formula & method & remark & result & experiment \\
\hline
cubic FeCo(110)/β-SiB$_3$(110) junction & r2SCAN+rVV10 & this method failed a lab check: work of separation & work per unit area to separate the interface into two free surfaces 3.29 J m⁻² & - \\
crystalline Ti3MoC4 on amorphous HfO2 & r2SCAN with HSE06 band edges & a learned potential made the glass; doubtful & p-type Schottky barrier height 3.656 eV & - \\
diamond-structured C(111)–W(110) interface & r2SCAN+rVV10 & this method failed its lab check & reversible work per unit area to separate the interface into two free surfaces 2.87 J m⁻²; work of adhesion W$_{ad}$ (at most 2γ_metal) 2.87 J m⁻²; wetting angle θ 105 ° & W on C (graphite): work of adhesion = 0.014 J/m² (in dry N2, not clean surfaces in vacuum; DMT contact model, AFM colloidal probe pull-off) \\
junction between MgS and Mg$_{0.5}$Hg$_{0.5}$S grown on GaAs(001) & HSE06 with spin–orbit coupling & - & CBO (Mg0.5Hg0.5S relative to MgS) -1.538 eV; VBO (MgS relative to Mg0.5Hg0.5S) -0.990 eV; calculated band gap E$_g$ of MgS 4.534 eV; calculated band gap E$_g$ of Mg0.5Hg0.5S 2.006 eV & - \\
Nb$_2$AlC on top of 4H-SiC(0001) & r²SCAN & - & energy per unit interface area 0.51 J m⁻² & - \\
tetragonal AlGaAs$_2$(100) [zincblende (110)]/orthorhombic SrHfO$_3$(001) heterointerface & r2SCAN+rVV10 with HSE06 band edges & - & VBO (AlGaAs$_2$ relative to SrHfO$_3$) 3.82 eV; CBO (AlGaAs$_2$ relative to SrHfO$_3$) -0.17 eV & - \\
junction between InSb$_{0.5625}$P$_{0.4375}$ and Al$_{0.875}$In$_{0.125}$Sb grown on In$_{0.6875}$Al$_{0.3125}$Sb(001) & HSE06 with spin–orbit coupling & - & CBO (Al0.875In0.125Sb relative to InSb0.5625P0.4375) 0.893 eV; VBO (InSb0.5625P0.4375 relative to Al0.875In0.125Sb) 0.053 eV; calculated band gap E$_g$ of InSb0.5625P0.4375 0.137 eV; calculated band gap E$_g$ of Al0.875In0.125Sb 1.082 eV & - \\
palmierite-type Sr$_3$V$_2$O$_8$(0001)/tetragonal Bi$_2$OS$_2$(001) junction & r2SCAN+rVV10 & - & work per unit area to separate the interface into two free surfaces 0.41 J m⁻²; closest atomic contact across the interface 3.01 Å; dipole-induced potential shift at the interface -1.04 eV & - \\